Calculated properties

SrSnP (P4/nmm, #129), (100) surface, slab thickness = 6.5 Å / r2SCAN / work function 3.34 eV
InGa3TeSe3 (P3m1, #156), substitutional Sb impurity at the Se site (site 2 of 3), 1 out of 12 / r²SCAN+D3(BJ) (remark: doubtful: it includes the strain energy of another functional's geometry) / substitution energy 2.32 eV
MnBiSbTe4 (R3m) / PET-OMat-S+D3(BJ) (machine-learned potential) / elastic constant C44 22.52 GPa
Ta2CN (P3m1, #156), (11-20) surface, slab thickness = 9.7 Å / PBEsol / surface energy 1.79 J/m2
rock-salt zinc oxide (Fm-3m, #225) / PBEsol / longitudinal speed of sound in a polycrystal 6.061 km/s / transverse speed of sound in a polycrystal 3.013 km/s / elastic Debye temperature 474.6 K; vs measured: ZnO (P63mc): longitudinal speed of sound 6.4 km/s (300 K), transverse speed of sound 2.86 km/s (298 K); ZnO (wurtzite, P63mc): Debye temperature 416 K (extrapolated to 0 K)
SrMgSe2 (P4/mmm, #123) / PBEsol / calculated smallest direct gap 0.887 eV
WMo3S7Se (P3m1), I substituting for S (site 2 of 7), 1 in 28 / PBE+D3(BJ) / lattice constant a 3.171 Å / lattice constant c 24.56 Å / mean distance from the doped site to its 3 nearest neighbours 2.773 Å / change in volume per atom 1.154 %
alpha-SnS (Pnma), sheet, 3 layers / rVV10 / electron affinity 3.59 eV; vs measured: SnS (Pnma): electron affinity 3.65 eV (single crystal, 300 K, XPS and IPES)
AuIn4 (Ccce, #68), (001) surface, slab thickness = 12.8 Å / PBE+D3(BJ) / density of states within about 0.2 eV of the Fermi level 0.453 states/eV per atom
Ba2OI2 (Ibam), neutral O vacancy, 30-atom cell, from the pure elements / PBE+D3 (remark: doubtful: it includes the strain energy of another functional's geometry) / formation energy 6.25 eV
lead carbonate (PbCO3), slab model of the (010) surface, t ≈ 8 Å, outermost O atoms replaced with Se / PBEsol / electron affinity 3.40 eV
TiTa2NbO8 (Imm2, #44) / MACE-MPA-0 (machine-learned potential) / volume 11.8 Å³/atom